Simulation summary

Crystal, Space group, Case, Theory, Remark, Result, experimental value
CsCuSe2Zn, #67, -, r2SCAN meta-GGA, -, lattice constant a 6.240 Å; cell parameter along the b axis 14.18 Å; lattice parameter c 6.255 Å, -
AuCoNa2O4, #38, "F dopant on an O site (5-fold site), on 1 of 16 sublattice sites", HSE06 hybrid DFT, not the ground state, lattice constant a 5.673 Å; cell parameter along the b axis 3.662 Å; lattice parameter c 11.13 Å; atomic volume change ΔΩ/Ω0 0.701 %, -
ScTe, #194, "Mn dopant on a Sc site, on 1 of 16 sublattice sites", r2SCAN meta-GGA, -, lattice constant a 4.129 Å; lattice parameter c 13.75 Å; mean distance between the dopant and its 6 nearest neighbours 2.913 Å; atomic volume change ΔΩ/Ω0 -0.100 %, -
Al3Cu4, #160, "Zn dopant on an Al site (site 3 of 3), doped with 8.33% zinc", r2SCAN meta-GGA, -, lattice constant a 2.710 Å; lattice parameter c 43.21 Å; mean distance between the dopant and its 12 nearest neighbours 2.645 Å; atomic volume change ΔΩ/Ω0 -0.528 %, -
Ba2PbB6O12, R-3, -, HSE06 hybrid DFT, -, lattice constant a 7.220 Å; lattice parameter c 19.09 Å, -
Hf5Si3, #193, -, r2SCAN meta-GGA, -, lattice constant a 7.861 Å; lattice parameter c 5.481 Å, "a = 7.89, c = 5.55 Å (Mn5Si3 type)"
Hf2S4Se2Zr, -, nanosheet, r2SCAN meta-GGA, -, lattice constant a 6.417 Å; cell parameter along the b axis 11.10 Å; vertical distance between the top and bottom atoms 3.203 Å, -
Rh5Sc4Zr, #123, "Ta dopant on a Zr site, on 1 of 4 sublattice sites", r2SCAN meta-GGA, -, lattice constant a 3.232 Å; lattice parameter c 16.04 Å; mean distance between the dopant and its 8 nearest neighbours 2.733 Å; atomic volume change ΔΩ/Ω0 -0.565 %, -
AsB8N3P4, #25, -, r2SCAN meta-GGA, -, lattice constant a 3.018 Å; cell parameter along the b axis 6.033 Å; lattice parameter c 8.453 Å, -
CdZn3S2Te2, P3m1, -, r2SCAN meta-GGA, -, lattice constant a 4.164 Å; lattice parameter c 13.57 Å, -
WC-type NTa, -, "Rh dopant on a Ta site, on 1 of 18 sublattice sites", r2SCAN meta-GGA, -, lattice constant a 2.939 Å; lattice parameter c 2.883 Å; mean distance between the dopant and its 6 nearest neighbours 2.373 Å; atomic volume change ΔΩ/Ω0 0.147 %, -
Hf2S10Ti2Zr, #156, "In dopant on a Ti site (site 1 of 2), on 1 of 6 sublattice sites", r2SCAN+rVV10, -, lattice constant a 3.586 Å; lattice parameter c 28.77 Å; mean distance between the dopant and its 6 nearest neighbours 2.616 Å; atomic volume change ΔΩ/Ω0 0.436 %, -